DFT results

At the PET-OMAD-S (machine-learned potential) level, Cd3SnS3Se (No. 160) shows a formation energy per atom of -0.50 eV atom⁻¹. At the HSE06 hybrid DFT level, TaV5W2 (No. 139) shows a formation energy per atom of -0.02 eV atom⁻¹. According to r2SCAN meta-GGA, CaLaS2F (No. 129) has a formation energy per atom of -2.89 eV atom⁻¹. At the rVV10 level, Rb2PbCd2Se4 (No. 12) (remark: doubtful: it includes the strain energy of another functional's geometry) shows a formation energy per atom of -0.81 eV atom⁻¹. According to MS-B86bl, GaAl3As2Bi2 (P3m1) has a formation energy per atom of -0.11 eV atom⁻¹. According to AM05, Pb4Cd2SeS3Te2 (No. 8) (remark: doubtful: it includes the strain energy of another functional's geometry) has a formation energy per atom of -0.41 eV atom⁻¹. At the MACE-MPA-0 (machine-learned potential) level, ZnAlPO (No. 29) shows a formation energy per atom of -1.16 eV atom⁻¹. According to HSE06 hybrid DFT, MgZn3S3Se (No. 38) has a formation energy per atom of -1.09 eV atom⁻¹.